Simulation summary

| compound | space group | method | electronic DOS in a window of about ±0.4 eV centered on the Fermi energy [states/eV per atom] |
|---|---|---|---|
| HfZr3CN3 | P3m1, No. 156 | optB88-vdW | 0.268 |
| Hf6NiSb2 | P-62m | PBEsol | 0.620 |